Compound	Case	Theory	Remark	Electric quadrupole coupling constant C_Q of the O-17 nucleus [MHz]
low-density amorphous structure of InGaZnO₄ at 5.24 grams per cubic centimetre	O atom (bonded to 3 In and 1 Zn; 3.90 Å from the defect) at an O vacancy (charge +2; the missing O was bonded to 2 In, 1 Ga and 1 Zn; nearest metals Zn at 1.9 Å, Ga at 2.0 Å, In at 2.3 Å, In at 3.1 Å and In at 3.6 Å)	LAK on r2SCAN geometries	such values missed their lab check; a learned potential made the glass; includes a lasting rearrangement of the glass	2.15